{"formula": "GaAs(100) covered by PrOBr(001)", "xc": "r2SCAN+rVV10 with HSE06 band edges", "remark": "4f levels left out", "valence-band offset (film minus the substrate) [eV]": -3.09, "conduction-band offset (film minus the substrate) [eV]": 0.987}
{"formula": "ZrGe(001) on a Gd₂BiO₂(101) substrate", "xc": "r2SCAN+rVV10", "work per unit area to separate the interface into two free surfaces [J/m^2]": 1.74, "shortest interatomic distance across the interface [angstrom]": 2.14, "junction contact potential [eV]": 0.214}
{"formula": "monolayer CdCl₂ stacked on monolayer HfSe₂", "xc": "r2SCAN+rVV10 with HSE06 band edges", "remark": "this method failed a lab check: barrier for holes", "valence-band offset (bottom layer minus the top layer) [eV]": 3.03}
{"formula": "Re(101̄0) on a TiO₂(101) [P4₂/mnm] substrate", "xc": "r2SCAN+rVV10", "shortest interatomic distance across the interface [angstrom]": 1.96, "dipole potential step across the interface [eV]": -0.00209}
{"formula": "XeF₂(101) covered by SnSe(010) [Cmcm], fit 2", "xc": "r2SCAN+rVV10 with HSE06 band edges", "valence-band offset (film minus the substrate) [eV]": 2.00, "conduction-band offset (film minus the substrate) [eV]": -1.39}
{"formula": "Nb₂AlC(0001) on a SrBi₂Ta₂O₉(110) substrate", "xc": "r2SCAN+rVV10", "shortest interatomic distance across the interface [angstrom]": 2.07, "dipole potential step across the interface [eV]": 1.01}
{"formula": "ThOS(001) on a CaS(100) substrate", "xc": "r2SCAN+rVV10", "work per unit area to separate the interface into two free surfaces [J/m^2]": 1.07, "shortest interatomic distance across the interface [angstrom]": 2.68, "dipole potential step across the interface [eV]": 1.38}
{"formula": "Pca21 ZrO2(210) on P63mc GaN(11-20)", "xc": "r2SCAN+rVV10", "work per unit area to separate the interface into two free surfaces [J/m^2]": 1.59, "shortest interatomic distance across the interface [angstrom]": 1.91, "dipole potential step across the interface [eV]": -0.517}
{"formula": "PbF₂(110) (fluorite structure)/Rh(001) interface", "xc": "r2SCAN+rVV10", "interfacial distance [angstrom]": 2.16}
{"formula": "Ca5 Hg3", "sg": "I4/mcm", "experiment": "formation enthalpy -360 kJ/mol (298 K, Knudsen effusion mass spectrometry)", "xc": "r2SCAN meta-GGA", "formation energy [eV atom⁻¹]": -0.48}
{"formula": "GaAs(111)B covered by ThCu₂P₂(0001)", "xc": "r2SCAN+rVV10 with HSE06 band edges", "valence-band offset (film minus the substrate) [eV]": -0.0513, "conduction-band offset (film minus the substrate) [eV]": -1.01}
{"formula": "Im-3m W(110) on Pnma CaSnO3(100)", "xc": "r2SCAN+rVV10", "shortest interatomic distance across the interface [angstrom]": 2.05, "dipole potential step across the interface [eV]": 0.948}